Simulation summary

crystal  space group  case  theory  result  experiment
trigonal Te  No. 152  under an applied pressure of 6 GPa  PBE+D3(BJ)  lattice constant a 4.066 Å; lattice constant c 5.957 Å; density 7.455 g/cm³; mean distance to the nearest neighbour 2.919 Å; shortest distance from Te to its first shell of neighbours 2.919 Å; longest distance from Te to its first shell of neighbours 2.919 Å  Te (hexagonal, P3121) at ambient pressure: a = 4.45, c = 5.9 Å; Te (metallic, P3121) at ambient pressure: density = 6.25 g/cm³ (293 K)
MnFeNiO₄  No. 74  -  PBEsol  lattice constant a 5.820 Å; lattice constant b 5.823 Å; lattice constant c 8.136 Å; density 5.624 g/cm³; mean distance to the nearest neighbour 1.911 Å; shortest distance from Fe to its first shell of neighbours 1.880 Å  -